First-principles data

Pt2Al3 in P-3m1 by OFR2 => DOS near E_F (about ±0.4 eV) 0.191 states/eV per atom
Ti7Co3 in P63mc, neutral Ti interstitial, 40-atom cell by HSE12 => DOS near E_F (about ±0.4 eV) 0.606 states/eV per atom